Computed values

crystal & case & method & remark & result \\
\hline
isolated neutral Li–Br atom pair & lowest state found, referenced to the free atoms & scalar-relativistic LDA & not checked against measurements & pair potential V(r) at r = 1.4 Å 1.794 eV; pair potential V(r) at r = 1.5 Å -0.597 eV; pair potential V(r) at r = 1.6 Å -2.228 eV; pair potential V(r) at r = 1.8 Å -4.008 eV \\
isolated neutral Ge–Ta atom pair & lowest state found, referenced to the free atoms & scalar-relativistic PBE0 & not checked against measurements & pair potential V(r) at r = 0.8 Å 464.6 eV; pair potential V(r) at r = 0.9 Å 282.3 eV \\
an isolated pair of neutral Ru and Re atoms & lowest electronic state found, relative to the separate atoms & scalar-relativistic PBE0 & not checked against measurements & pair potential V(r) at r = 0.35 Å 10934.0 eV; pair potential V(r) at r = 0.4 Å 7484.4 eV; pair potential V(r) at r = 0.45 Å 5197.0 eV; pair potential V(r) at r = 0.5 Å 3663.0 eV; pair potential V(r) at r = 0.6 Å 1962.3 eV; pair potential V(r) at r = 0.7 Å 1120.7 eV \\
isolated neutral Zn–I atom pair & lowest state found, referenced to the free atoms & scalar-relativistic r²SCAN & not checked against measurements & pair potential V(r) at r = 0.3 Å 9601.3 eV; pair potential V(r) at r = 0.35 Å 6462.3 eV; pair potential V(r) at r = 0.4 Å 4552.9 eV; pair potential V(r) at r = 0.45 Å 3220.1 eV; pair potential V(r) at r = 0.5 Å 2300.2 eV; pair potential V(r) at r = 0.6 Å 1267.1 eV \\
isolated neutral Mn–Ir atom pair & lowest state found, referenced to the free atoms & scalar-relativistic MP2 & not checked against measurements; lacks spin-orbit coupling, which matters here & pair potential V(r) at r = 1 Å 137.6 eV; pair potential V(r) at r = 1.1 Å 81.49 eV; pair potential V(r) at r = 1.2 Å 47.24 eV; pair potential V(r) at r = 1.3 Å 26.28 eV; pair potential V(r) at r = 2 Å -0.900 eV \\
an isolated pair of neutral Al and I atoms & lowest electronic state found, relative to the separate atoms & scalar-relativistic MP2 & not checked against measurements & pair potential V(r) at r = 1.3 Å 39.18 eV; pair potential V(r) at r = 1.4 Å 26.48 eV; pair potential V(r) at r = 1.5 Å 17.21 eV; pair potential V(r) at r = 1.6 Å 10.49 eV; pair potential V(r) at r = 1.8 Å 2.283 eV; pair potential V(r) at r = 2 Å -1.668 eV \\
an isolated pair of neutral Zr and Sb atoms & lowest electronic state found, relative to the separate atoms & scalar-relativistic MP2 & not checked against measurements & pair potential V(r) at r = 1.5 Å 33.60 eV; pair potential V(r) at r = 1.6 Å 22.58 eV; pair potential V(r) at r = 2 Å 1.804 eV; pair potential V(r) at r = 2.2 Å -1.140 eV; pair potential V(r) at r = 2.4 Å -2.144 eV \\
isolated neutral Xe–Cs atom pair & lowest state found, referenced to the free atoms & scalar-relativistic PBE0 & not checked against measurements & pair potential V(r) at r = 0.35 Å 10495.7 eV; pair potential V(r) at r = 0.4 Å 7298.7 eV; pair potential V(r) at r = 0.45 Å 5231.1 eV; pair potential V(r) at r = 0.5 Å 3830.2 eV; pair potential V(r) at r = 0.6 Å 2114.4 eV; pair potential V(r) at r = 0.7 Å 1288.3 eV \\
isolated neutral Ta–Os atom pair & lowest state found, referenced to the free atoms & scalar-relativistic PBE0 & not checked against measurements; lacks spin-orbit coupling, which matters here & pair potential V(r) at r = 1.8 Å -3.029 eV; pair potential V(r) at r = 2 Å -4.913 eV \\
isolated neutral Pd–Lu atom pair & lowest state found, referenced to the free atoms & scalar-relativistic PBE0 & not checked against measurements & pair potential V(r) at r = 1.4 Å 29.95 eV; pair potential V(r) at r = 1.5 Å 17.22 eV; pair potential V(r) at r = 1.6 Å 9.181 eV; pair potential V(r) at r = 1.8 Å 1.010 eV; pair potential V(r) at r = 2 Å -2.049 eV; pair potential V(r) at r = 2.2 Å -3.018 eV \\
isolated neutral Br–Tc atom pair & lowest state found, referenced to the free atoms & scalar-relativistic r²SCAN & not checked against measurements; r2SCAN's free Tc atom has a configuration that isn't the lowest in CCSD(T) & pair potential V(r) at r = 1 Å 180.7 eV; pair potential V(r) at r = 1.1 Å 115.2 eV; pair potential V(r) at r = 1.2 Å 73.26 eV; pair potential V(r) at r = 1.3 Å 46.50 eV; pair potential V(r) at r = 1.4 Å 29.45 eV; pair potential V(r) at r = 1.5 Å 18.08 eV \\
isolated neutral C–Ga atom pair & lowest state found, referenced to the free atoms & scalar-relativistic MP2 & not checked against measurements & pair potential V(r) at r = 0.9 Å 45.96 eV; pair potential V(r) at r = 1 Å 28.81 eV; pair potential V(r) at r = 1.1 Å 17.42 eV; pair potential V(r) at r = 1.2 Å 9.786 eV; pair potential V(r) at r = 1.3 Å 4.859 eV; pair potential V(r) at r = 1.4 Å 2.408 eV \\
isolated neutral Mg–Ga atom pair & lowest state found, referenced to the free atoms & scalar-relativistic LDA & not checked against measurements & pair potential V(r) at r = 0.2 Å 7101.2 eV; pair potential V(r) at r = 0.25 Å 4507.0 eV; pair potential V(r) at r = 0.3 Å 2947.0 eV; pair potential V(r) at r = 0.35 Å 1995.8 eV; pair potential V(r) at r = 0.4 Å 1393.0 eV; pair potential V(r) at r = 0.45 Å 999.5 eV \\
an isolated pair of neutral I and Hf atoms & lowest electronic state found, relative to the separate atoms & scalar-relativistic PBE0 & not checked against measurements; lacks spin-orbit coupling, which matters here & pair potential V(r) at r = 1.8 Å 10.29 eV; pair potential V(r) at r = 2 Å 2.277 eV; pair potential V(r) at r = 2.2 Å -1.477 eV; pair potential V(r) at r = 2.4 Å -3.074 eV \\
an isolated pair of neutral Mn and Nb atoms & lowest electronic state found, relative to the separate atoms & scalar-relativistic PBE0 & not checked against measurements & pair potential V(r) at r = 0.6 Å 941.8 eV; pair potential V(r) at r = 0.7 Å 524.8 eV; pair potential V(r) at r = 0.8 Å 288.7 eV; pair potential V(r) at r = 0.9 Å 162.8 eV; pair potential V(r) at r = 1 Å 93.41 eV; pair potential V(r) at r = 1.1 Å 53.48 eV \\
isolated neutral Co–Se atom pair & lowest state found, referenced to the free atoms & scalar-relativistic r²SCAN & not checked against measurements & pair potential V(r) at r = 0.25 Å 9478.6 eV; pair potential V(r) at r = 0.3 Å 6224.2 eV; pair potential V(r) at r = 0.35 Å 4189.5 eV; pair potential V(r) at r = 0.4 Å 2837.4 eV; pair potential V(r) at r = 0.45 Å 1992.4 eV; pair potential V(r) at r = 0.5 Å 1448.5 eV \\
an isolated pair of neutral Al and Cr atoms & lowest electronic state found, relative to the separate atoms & scalar-relativistic PBE0 & not checked against measurements & pair potential V(r) at r = 0.15 Å 10730.1 eV; pair potential V(r) at r = 0.2 Å 6125.7 eV; pair potential V(r) at r = 0.25 Å 3877.2 eV; pair potential V(r) at r = 0.3 Å 2639.3 eV; pair potential V(r) at r = 0.35 Å 1792.4 eV; pair potential V(r) at r = 0.4 Å 1246.1 eV \\
isolated neutral Be–Ge atom pair & lowest state found, referenced to the free atoms & scalar-relativistic LDA & not checked against measurements & pair potential V(r) at r = 0.8 Å 60.02 eV; pair potential V(r) at r = 0.9 Å 38.77 eV; pair potential V(r) at r = 1 Å 25.80 eV; pair potential V(r) at r = 1.1 Å 17.43 eV; pair potential V(r) at r = 1.2 Å 11.80 eV; pair potential V(r) at r = 1.3 Å 7.541 eV \\
an isolated pair of neutral Al and Ag atoms & lowest electronic state found, relative to the separate atoms & scalar-relativistic Hartree-Fock & not checked against measurements & pair potential V(r) at r = 1.1 Å 64.74 eV; pair potential V(r) at r = 1.2 Å 41.07 eV; pair potential V(r) at r = 1.3 Å 26.48 eV; pair potential V(r) at r = 1.4 Å 17.33 eV; pair potential V(r) at r = 1.5 Å 11.46 eV; pair potential V(r) at r = 1.6 Å 7.603 eV \\
isolated neutral Sc–Y atom pair & lowest state found, referenced to the free atoms & scalar-relativistic Hartree-Fock & not checked against measurements & pair potential V(r) at r = 0.6 Å 842.5 eV; pair potential V(r) at r = 0.7 Å 520.1 eV; pair potential V(r) at r = 0.8 Å 327.8 eV; pair potential V(r) at r = 0.9 Å 208.9 eV; pair potential V(r) at r = 1 Å 136.7 eV; pair potential V(r) at r = 1.1 Å 91.36 eV \\
an isolated pair of neutral Li and Xe atoms & lowest electronic state found, relative to the separate atoms & scalar-relativistic Hartree-Fock & not checked against measurements & pair potential V(r) at r = 1.4 Å 13.60 eV; pair potential V(r) at r = 1.5 Å 9.860 eV; pair potential V(r) at r = 1.6 Å 7.119 eV; pair potential V(r) at r = 1.8 Å 3.702 eV; pair potential V(r) at r = 2 Å 1.956 eV; pair potential V(r) at r = 2.2 Å 1.082 eV \\
isolated neutral Be–La atom pair & lowest state found, referenced to the free atoms & scalar-relativistic MP2 & not checked against measurements & pair potential V(r) at r = 1 Å 54.06 eV; pair potential V(r) at r = 1.1 Å 36.57 eV; pair potential V(r) at r = 1.2 Å 24.51 eV; pair potential V(r) at r = 1.3 Å 16.40 eV; pair potential V(r) at r = 1.4 Å 11.07 eV; pair potential V(r) at r = 1.5 Å 7.664 eV \\
isolated neutral Co–Ru atom pair & lowest state found, referenced to the free atoms & scalar-relativistic r²SCAN & not checked against measurements & pair potential V(r) at r = 0.3 Å 7663.3 eV; pair potential V(r) at r = 0.35 Å 5142.6 eV; pair potential V(r) at r = 0.4 Å 3570.4 eV; pair potential V(r) at r = 0.45 Å 2545.2 eV; pair potential V(r) at r = 0.5 Å 1865.8 eV; pair potential V(r) at r = 0.6 Å 1007.7 eV \\
isolated neutral Rh–Te atom pair & lowest state found, referenced to the free atoms & scalar-relativistic ωB97M-V & not checked against measurements & pair potential V(r) at r = 0.8 Å 650.7 eV; pair potential V(r) at r = 0.9 Å 409.2 eV; pair potential V(r) at r = 1 Å 263.6 eV; pair potential V(r) at r = 1.1 Å 171.4 eV; pair potential V(r) at r = 1.2 Å 110.0 eV; pair potential V(r) at r = 1.3 Å 70.07 eV \\
isolated neutral K–Xe atom pair & lowest state found, referenced to the free atoms & scalar-relativistic ωB97M-V & not checked against measurements & pair potential V(r) at r = 2 Å 8.936 eV; pair potential V(r) at r = 2.2 Å 4.880 eV; pair potential V(r) at r = 2.4 Å 2.632 eV; pair potential V(r) at r = 2.6 Å 1.410 eV; pair potential V(r) at r = 2.8 Å 0.757 eV; pair potential V(r) at r = 3 Å 0.414 eV \\
isolated neutral Ar–Sr atom pair & lowest state found, referenced to the free atoms & scalar-relativistic r²SCAN & not checked against measurements & pair potential V(r) at r = 1.2 Å 68.76 eV; pair potential V(r) at r = 1.3 Å 49.26 eV; pair potential V(r) at r = 1.4 Å 35.16 eV; pair potential V(r) at r = 1.5 Å 25.25 eV; pair potential V(r) at r = 1.6 Å 18.15 eV; pair potential V(r) at r = 1.8 Å 9.287 eV \\
isolated neutral Na–Lu atom pair & lowest state found, referenced to the free atoms & scalar-relativistic MP2 & not checked against measurements & pair potential V(r) at r = 2 Å 3.401 eV; pair potential V(r) at r = 2.2 Å 2.146 eV; pair potential V(r) at r = 2.4 Å 1.260 eV; pair potential V(r) at r = 2.6 Å 0.671 eV; pair potential V(r) at r = 2.8 Å 0.301 eV; pair potential V(r) at r = 3 Å 0.078 eV \\
isolated neutral Rb–Re atom pair & lowest state found, referenced to the free atoms & scalar-relativistic CCSD(T) & not checked against measurements & pair potential V(r) at r = 0.6 Å 1705.5 eV; pair potential V(r) at r = 0.7 Å 969.7 eV; pair potential V(r) at r = 0.8 Å 585.0 eV; pair potential V(r) at r = 0.9 Å 363.8 eV; pair potential V(r) at r = 1 Å 230.2 eV \\
isolated neutral Mn–Os atom pair & lowest state found, referenced to the free atoms & scalar-relativistic ωB97M-V & not checked against measurements; lacks spin-orbit coupling, which matters here & pair potential V(r) at r = 1.6 Å 4.664 eV; pair potential V(r) at r = 1.8 Å 1.889 eV; pair potential V(r) at r = 2 Å 0.256 eV \\
an isolated pair of neutral As and I atoms & lowest electronic state found, relative to the separate atoms & scalar-relativistic LDA & not checked against measurements & pair potential V(r) at r = 0.3 Å 10315.3 eV; pair potential V(r) at r = 0.35 Å 6994.7 eV; pair potential V(r) at r = 0.4 Å 4909.0 eV; pair potential V(r) at r = 0.45 Å 3453.1 eV; pair potential V(r) at r = 0.5 Å 2498.7 eV; pair potential V(r) at r = 0.6 Å 1413.8 eV \\
an isolated pair of neutral Al and In atoms & lowest electronic state found, relative to the separate atoms & scalar-relativistic CCSD(T) & not checked against measurements & pair potential V(r) at r = 1.1 Å 68.51 eV; pair potential V(r) at r = 1.2 Å 45.04 eV; pair potential V(r) at r = 1.3 Å 30.26 eV; pair potential V(r) at r = 1.4 Å 20.61 eV; pair potential V(r) at r = 1.5 Å 14.05 eV; pair potential V(r) at r = 1.6 Å 9.487 eV \\
isolated neutral Fe–Tl atom pair & lowest state found, referenced to the free atoms & scalar-relativistic Hartree-Fock & not checked against measurements & pair potential V(r) at r = 0.8 Å 466.7 eV; pair potential V(r) at r = 0.9 Å 291.2 eV \\